Calculations on P replacing C (P_C) in LaB2C2 (space group P4/mbm, no. 127) (25% P) with PBE yield an electronic DOS in a window of about ±0.4 eV centered on the Fermi energy of 0.225 states/eV per atom. Calculations on the (110) face of KIn3 (space group Fm-3m, no. 225) (5.4 Å film) with PBE (remark: doubtful) yield an electronic DOS in a window of about ±0.2 eV centered on the Fermi energy of 0.459 states/eV per atom. Calculations on the (100) face of Ta2AsP (space group Imm2, no. 44) (6.7 Å film) with PBE (remark: doubtful: it includes the strain energy of another functional's geometry) yield a specific surface energy of 2.38 J/m2. Calculations on VTaC2 (space group R-3m, no. 166) with PBE yield an electronic DOS in a window of about ±0.2 eV centered on the Fermi energy of 0.417 states/eV per atom and an average vF of 4.832 10⁵ m/s. With PBEsol, we obtain for the (110) face of CuScSe2 (space group I-42d, no. 122) (6.0 Å film) an electron affinity of 4.24 eV. With PBEsol, we obtain for S substituting for N (next to 2 Ge and 1 Si) in GeSiN2O (space group P21) (8.33% S) a total spin moment per cell of 1 μB and a highest spin moment of any atom of 0.138 μB. With PBE, we obtain for the (010) face of Fe2SbAsS2 (space group Pc, no. 7) (11.6 Å film) (remark: doubtful) a valence band maximum below the vacuum level of 4.74 eV. With PBEsol, we obtain for Pt3S2Se4 (space group C2/m, no. 12) (remark: doubtful) an electronic DOS in a window of about ±0.2 eV centered on the Fermi energy of 0.175 states/eV per atom.